First-principles data

amorphous indium-gallium oxide (1:1 In:Ga), O atom (bonded to 3 In and 1 Ga at 2.02 to 2.33 Å), undefected host, quenched structure no. 6 by LAK on r²SCAN geometries (remark: such values missed their lab check; a learned potential made the glass) => NQCC C_Q for ¹⁷O 1.95 MHz
amorphous indium-zinc oxide (2:1 In:Zn), O atom (bonded to 3 In and 1 Zn at 2.09 to 2.38 Å), undefected host, quenched structure no. 7 by LAK on r²SCAN geometries (remark: such values missed their lab check; a learned potential made the glass) => NQCC C_Q for ¹⁷O 3.59 MHz
amorphous Ga-Zn oxide (Ga:Zn = 5:1), O atom (bonded to 2 Ga and 1 Zn at 1.83 to 1.96 Å), defect-free, quenched sample 5 by r²SCAN with semicore states (remark: such values missed their lab check; a learned potential made the glass) => NQCC C_Q for ¹⁷O 5.74 MHz
amorphous indium-gallium oxide (3:1 In:Ga), O atom (bonded to 3 In and 1 Ga; 3.92 Å from the defect) at an O vacancy (charge 0; the missing O was bonded to 3 In and 1 Ga; nearest metals In at 1.8 Å, In at 2.0 Å, Ga at 2.1 Å, In at 2.7 Å and Ga at 3.7 Å) by LAK on r²SCAN geometries (remark: such values missed their lab check; a learned potential made the glass; it may ionize in a larger cell) => NQCC C_Q for ¹⁷O -2.04 MHz
a-In–Ga–Zn–O with cation ratio In:Ga:Zn = 2:1:3, O atom (bonded to 1 In and 2 Zn at 1.91 to 2.11 Å), undefected host, quenched structure no. 7 by r²SCAN with semicore states (remark: such values missed their lab check; a learned potential made the glass) => NQCC C_Q for ¹⁷O 4.67 MHz
InGaZnO<sub>4</sub> in the amorphous phase, O atom (bonded to 3 In; 2.93 Å from the defect) at an O vacancy with one H 4.0 Å away (charge -1; as H on metal; the missing O was bonded to 1 In, 1 Ga and 1 Zn; the metals nearest to the vacant site are Ga at 1.4 Å, In at 1.7 Å, Zn at 2.2 Å, Zn at 3.3 Å and In at 3.5 Å) by DFT-r2SCAN (remark: such values missed their lab check; a learned potential made the glass; metals trap two of the electrons, and in HSE06 such forms are almost never as stable as charge +1) => NQCC C_Q for ¹⁷O 6.58 MHz, EFG asymmetry parameter η 0.54
amorphous gallium-zinc oxide (2:1 Ga:Zn), O atom (bonded to 2 Ga and 1 Zn; 3.88 Å from the defect) at an O vacancy (charge 0; the missing O was bonded to 2 Ga and 1 Zn; nearest metals Ga at 1.4 Å, Ga at 1.5 Å, Zn at 2.1 Å, Zn at 3.1 Å and Ga at 3.1 Å) by LAK on r²SCAN geometries (remark: such values missed their lab check; a learned potential made the glass) => NQCC C_Q for ¹⁷O 4.63 MHz
amorphous gallium-zinc oxide (1:2 Ga:Zn), O atom (bonded to 1 Ga and 3 Zn at 1.85 to 2.13 Å), undefected host, quenched structure no. 4 by r²SCAN with semicore states (remark: such values missed their lab check; a learned potential made the glass) => NQCC C_Q for ¹⁷O -2.29 MHz
a-In–Ga–Zn–O with cation ratio In:Ga:Zn = 10:1:1, O atom (bonded to 1 In, 1 Ga and 1 Zn; to 2 In, 1 Ga and 1 Zn without the defect; 2.88 Å from the defect) at an O vacancy holding two H (charge 0; as two H on metals; the missing O was bonded to 2 Ga and 1 Zn; nearest metals Ga at 1.6 Å, Ga at 2.1 Å, Zn at 2.1 Å, Ga at 3.2 Å and In at 3.5 Å) by DFT-r2SCAN (remark: such values missed their lab check; a learned potential made the glass; includes a lasting rearrangement of the glass) => NQCC C_Q for ¹⁷O 5.63 MHz, EFG asymmetry parameter η 0.78
a-In–Ga–Zn–O with cation ratio In:Ga:Zn = 1:4:1, O atom (bonded to 3 In; 3.99 Å from the defect) at an O vacancy holding two H (charge +2; as one H on metal and a hydroxyl; the missing O was bonded to 2 Ga and 1 Zn; nearest metals Ga at 1.8 Å, Ga at 1.9 Å, Zn at 2.6 Å, Ga at 2.9 Å and Ga at 3.7 Å) by LAK on r²SCAN geometries (remark: such values missed their lab check; a learned potential made the glass) => NQCC C_Q for ¹⁷O 4.28 MHz
amorphous indium-gallium oxide (1:5 In:Ga), O atom (bonded to 1 In and 2 Ga; 2.85 Å from the defect) at an O vacancy holding one H (charge -1; as H on metal; the missing O was bonded to 1 In and 2 Ga; nearest metals In at 1.9 Å, Ga at 2.0 Å, Ga at 2.8 Å, Ga at 3.5 Å and Ga at 3.6 Å) by LAK on r²SCAN geometries (remark: such values missed their lab check; a learned potential made the glass; it may ionize in a larger cell; metals trap two of the electrons, and in HSE06 such forms are almost never as stable as charge +1) => NQCC C_Q for ¹⁷O 4.45 MHz
a-In–Ga–Zn–O with cation ratio In:Ga:Zn = 2:1:2, O atom (bonded to 1 In and 3 Zn; 3.34 Å from the defect) at an O vacancy holding one H (charge -1; as H on metal; the missing O was bonded to 1 Ga and 3 Zn; nearest metals Zn at 1.7 Å, Ga at 2.1 Å, Zn at 2.5 Å, Zn at 2.8 Å and In at 2.8 Å) by HSE06 on r²SCAN geometries (remark: such values missed their lab check; a learned potential made the glass; it may ionize in a larger cell; metals trap two of the electrons, and in HSE06 such forms are almost never as stable as charge +1) => NQCC C_Q for ¹⁷O -2.92 MHz
amorphous In-Ga-Zn oxide (In:Ga:Zn = 5:1:3), O atom (bonded to 2 In and 2 Zn; 2.72 Å from the defect) at an O vacancy holding two H (charge 0; as two H on metals; the missing O was bonded to 2 In, 1 Ga and 1 Zn; nearest metals Zn at 2.1 Å, Ga at 2.1 Å, In at 2.2 Å, In at 2.3 Å and In at 3.4 Å) by DFT-r2SCAN (remark: such values missed their lab check; a learned potential made the glass) => NQCC C_Q for ¹⁷O -3.12 MHz, EFG asymmetry parameter η 0.53
amorphous indium-gallium oxide (2:1 In:Ga), O atom (bonded to 2 In and 1 Ga; 2.75 Å from the defect) at an O vacancy holding one H (charge +1; as H on metal; the missing O was bonded to 2 In and 1 Ga; nearest metals In at 1.9 Å, Ga at 2.0 Å, In at 2.5 Å, In at 3.4 Å and In at 3.4 Å) by LAK on r²SCAN geometries (remark: such values missed their lab check; a learned potential made the glass) => NQCC C_Q for ¹⁷O 3.92 MHz
a-In–Ga–Zn–O with cation ratio In:Ga:Zn = 3:1:1, O atom (bonded to 3 In and 1 Ga at 1.86 to 2.35 Å), undefected host, quenched structure no. 7 by LAK on r²SCAN geometries (remark: such values missed their lab check; a learned potential made the glass) => NQCC C_Q for ¹⁷O -2.55 MHz
amorphous indium-zinc oxide (1:2 In:Zn), O atom (bonded to 4 In; 3.72 Å from the defect) at interstitial H (charge -1; as H on metal; nearest metals Zn at 1.8 Å, In at 1.9 Å, In at 2.3 Å, Zn at 2.8 Å and Zn at 3.2 Å) by HSE06 on r²SCAN geometries (remark: such values missed their lab check; a learned potential made the glass; usually not the lowest form at this charge; includes a lasting rearrangement of the glass) => NQCC C_Q for ¹⁷O -0.66 MHz
amorphous indium-zinc oxide (1:3 In:Zn), O atom (bonded to 1 In and 3 Zn; 2.76 Å from the defect) at an O vacancy holding two H (charge +2; as one H on metal and a hydroxyl; the missing O was bonded to 3 In and 1 Zn; nearest metals Zn at 1.7 Å, In at 2.0 Å, In at 2.6 Å, In at 3.0 Å and In at 3.6 Å) by DFT-r2SCAN (remark: such values missed their lab check; a learned potential made the glass) => NQCC C_Q for ¹⁷O 3.08 MHz, EFG asymmetry parameter η 0.57
a-In–Ga–Zn–O with cation ratio In:Ga:Zn = 1:3:6, O atom (bonded to 5 Zn at 1.87 to 2.22 Å), undefected host, quenched structure no. 7 by r²SCAN with semicore states (remark: such values missed their lab check; a learned potential made the glass) => NQCC C_Q for ¹⁷O 3.50 MHz
amorphous indium-zinc oxide (5:1 In:Zn), O atom (bonded to 2 In and 1 Zn; to 3 In and 1 Zn without the defect; 3.69 Å from the defect) at interstitial H (charge -1; as a hydroxyl; nearest metals Zn at 2.4 Å, Zn at 2.4 Å, Zn at 2.5 Å, In at 2.5 Å and In at 3.1 Å) by LAK on r²SCAN geometries (remark: such values missed their lab check; a learned potential made the glass; metals trap two of the electrons, and in HSE06 such forms are almost never as stable as charge +1; includes a lasting rearrangement of the glass) => NQCC C_Q for ¹⁷O -4.88 MHz
In<sub>2</sub>O<sub>3</sub> in the amorphous phase, O atom (bonded to 4 In; 2.48 Å from the defect) at an O vacancy (charge +2; the missing O was bonded to 3 In; nearest metals In at 2.1 Å, In at 2.2 Å, In at 2.5 Å, In at 3.4 Å and In at 3.8 Å) by HSE06 on r²SCAN geometries (remark: such values missed their lab check; a learned potential made the glass) => NQCC C_Q for ¹⁷O 3.65 MHz
a-In–Ga–Zn–O with cation ratio In:Ga:Zn = 1:3:2, O atom (bonded to 2 In and 2 Ga at 1.86 to 2.35 Å), undefected host, quenched structure no. 6 by LAK on r²SCAN geometries (remark: such values missed their lab check; a learned potential made the glass) => NQCC C_Q for ¹⁷O -3.20 MHz
amorphous gallium-zinc oxide (1:1 Ga:Zn), O atom (bonded to 2 Ga and 1 Zn; to 2 Ga and 2 Zn without the defect; 3.95 Å from the defect) at interstitial H (charge +1; as a hydroxyl; nearest metals Zn at 2.4 Å, Zn at 2.4 Å, Zn at 2.4 Å, Zn at 2.7 Å and Ga at 2.7 Å) by DFT-r2SCAN (remark: such values missed their lab check; a learned potential made the glass) => NQCC C_Q for ¹⁷O 5.33 MHz, EFG asymmetry parameter η 0.47
amorphous In-Ga oxide (In:Ga = 1:2), O atom (bonded to 3 Ga; 3.57 Å from the defect) at interstitial H (charge +1; as a hydroxyl; nearest metals Ga at 2.3 Å, Ga at 2.4 Å, In at 2.8 Å, Ga at 3.0 Å and Ga at 3.0 Å) by HSE06 on r²SCAN geometries (remark: such values missed their lab check; a learned potential made the glass) => NQCC C_Q for ¹⁷O 5.55 MHz
amorphous In-Zn oxide (In:Zn = 1:5), O atom (bonded to 4 Zn at 1.96 to 2.19 Å), defect-free, quenched sample 6 by r²SCAN with semicore states (remark: such values missed their lab check; a learned potential made the glass) => NQCC C_Q for ¹⁷O -2.07 MHz
a-In–Ga–Zn–O with cation ratio In:Ga:Zn = 1:2:1, O atom (bonded to 4 In; 2.87 Å from the defect) at an O vacancy (charge 0; the missing O was bonded to 2 In, 1 Ga and 1 Zn; nearest metals Zn at 1.7 Å, In at 2.1 Å, In at 2.1 Å, Ga at 2.5 Å and In at 3.3 Å) by DFT-r2SCAN (remark: such values missed their lab check; a learned potential made the glass) => NQCC C_Q for ¹⁷O -2.37 MHz, EFG asymmetry parameter η 0.47
a-In–Ga–Zn–O with cation ratio In:Ga:Zn = 2:3:1, O atom (bonded to 1 In and 2 Ga; 2.69 Å from the defect) at an O vacancy holding two H (charge 0; as two H on metals; the missing O was bonded to 1 In, 2 Ga and 1 Zn; nearest metals Ga at 2.0 Å, Ga at 2.2 Å, In at 2.3 Å, Zn at 2.8 Å and Ga at 3.4 Å) by LAK on r²SCAN geometries (remark: such values missed their lab check; a learned potential made the glass) => NQCC C_Q for ¹⁷O 4.73 MHz
amorphous gallium-zinc oxide (1:5 Ga:Zn), O atom (bonded to 2 Ga and 1 Zn; 3.01 Å from the defect) at interstitial H (charge -1; as H on metal; nearest metals Zn at 1.6 Å, Ga at 1.7 Å, Ga at 3.1 Å, Zn at 3.2 Å and Zn at 3.4 Å) by DFT-r2SCAN (remark: such values missed their lab check; a learned potential made the glass; usually not the lowest form at this charge) => NQCC C_Q for ¹⁷O 5.76 MHz, EFG asymmetry parameter η 0.56
a-In–Ga–Zn–O with cation ratio In:Ga:Zn = 5:1:6, O atom (bonded to 3 In; 2.94 Å from the defect) at an O vacancy holding one H (charge +1; as H on metal; the missing O was bonded to 3 In and 1 Ga; nearest metals Ga at 1.7 Å, In at 2.4 Å, In at 2.4 Å, In at 2.8 Å and Zn at 3.5 Å) by DFT-r2SCAN (remark: such values missed their lab check; a learned potential made the glass) => NQCC C_Q for ¹⁷O 5.82 MHz, EFG asymmetry parameter η 0.49
Ga<sub>2</sub>O<sub>3</sub> in the amorphous phase, O atom (bonded to 3 Ga; 2.98 Å from the defect) at interstitial H (charge -1; as H on metal; nearest metals Ga at 1.6 Å, Ga at 2.5 Å, Ga at 3.0 Å, Ga at 3.2 Å and Ga at 3.3 Å) by DFT-r2SCAN (remark: such values missed their lab check; a learned potential made the glass; usually not the lowest form at this charge; includes a lasting rearrangement of the glass) => NQCC C_Q for ¹⁷O 5.44 MHz, EFG asymmetry parameter η 0.24
a-In–Ga–Zn–O with cation ratio In:Ga:Zn = 3:2:1, O atom (bonded to 2 In and 1 Ga; 3.78 Å from the defect) at interstitial H (charge +1; as a hydroxyl; nearest metals In at 2.6 Å, In at 2.6 Å, Ga at 2.6 Å, Ga at 2.7 Å and In at 3.0 Å) by HSE06 on r²SCAN geometries (remark: such values missed their lab check; a learned potential made the glass; the sign means little, as η is near 1) => NQCC C_Q for ¹⁷O -3.73 MHz